{"compound": "Cs2WBr6", "space_group": "Fm-3m", "method": "HSE06", "calculated band gap [eV]": 1.26}
{"compound": "Hf₂TiNi₂Pd₂As₄", "space_group": "Pm, #6", "method": "HSE06", "calculated band gap [eV]": 0.00}
{"compound": "C₂₂H₂₈N₂O₄", "space_group": "P1̄, #2", "method": "HSE06", "calculated band gap [eV]": 3.54}
{"compound": "Ba4MgCd", "space_group": "P4/mmm", "method": "r2SCAN", "calculated band gap [eV]": 0.00}
{"compound": "NaSrYBr6", "space_group": "P-31c", "method": "r2SCAN+rVV10", "calculated band gap [eV]": 4.49}
{"compound": "WMo₃", "space_group": "C2/m, #12", "method": "r2SCAN", "calculated band gap [eV]": 0.00}
{"compound": "C₁₀H₁₆O₄", "space_group": "P2₁, #4", "method": "r2SCAN+rVV10", "calculated band gap [eV]": 4.70}
{"compound": "ZrP2O7", "space_group": "Pnnm", "method": "HSE06", "calculated band gap [eV]": 6.07}